Compound, Case, Theory, Remark, Vertical offset Δz from the highest non-H atom of the pre-adsorption surface [Å]
clean (110)-oriented GaAs surface, "Xe atom (no bond to the surface) of reacted XeF2 (split into Xe (with no bond to the surface), F (on Ga) and F (on As)), surface coverage 0.74 nm⁻²", r²SCAN+rVV10, other products may be lower, 2.3
"HfO2(-111) (monoclinic, fluorinated, F coverage 18.3 nm⁻²)", "C atom (bonded to O and Co; C-O 1.17 Å, C-Co 1.72 Å) of intact adsorbed dicobalt hexacarbonyl tert-butylacetylene, surface coverage 0.76 nm⁻²", r²SCAN+rVV10, "the surface is metastable, as it has a lower form; a bond of the surface opens", 1.0